Simulation summary

amorphous HfO2 with 6.7 OH per nm², C atom (in C9H21O3Ti; bonded to H, O and 2 C; one of 3 alike) of the adsorbed product of the step O-H* + Ti(OiPr)4 → O-Ti(OiPr)3* + iPrOH, coverage 0.84 per nm² by HSE06 ΔSCF on r²SCAN+rVV10 geometries (remark: its lab check passed, but had no case like this; one small patch, and a learned potential made the glass; the product may have lower forms) => BE(C 1s) relative to E_vac of the surface prior to adsorption (single-line experimental calibration) 290.83 eV